Calculated properties

ωB97M-V//ωB97X-D3(BJ) predicts that the CH2I⁺ + Br + 2e⁻ channel in electron ionization of gaseous CH2BrI has a thermodynamic threshold (T = 0 K) of 11.05 eV. PBE0-D3(BJ)//ωB97X-D3(BJ) gives the appearance of Br⁺ from gaseous FeBr(CO) under electron impact (co-products: Fe(CO) + 2 e⁻) (remark: not checked against measurements; a ground state's spin is unsure) a thermodynamic threshold (T = 0 K) of 16.04 eV. PBE0-D3(BJ)//ωB97X-D3(BJ) gives the gas-phase dissociative electron attachment e⁻ + AlH3(NCMe) → AlH2(NCMe)⁻ + H (NCMe: acetonitrile) (remark: not checked against measurements) a thermodynamic threshold (T = 0 K) of 2.48 eV. B2GP-PLYP-D3(BJ)//ωB97X-D3(BJ) predicts that the gas-phase ion-pair formation e⁻ + BMe2F → BMeF⁺ + CH3⁻ + e⁻ (remark: not checked against measurements) has a thermodynamic threshold (T = 0 K) of 11.38 eV.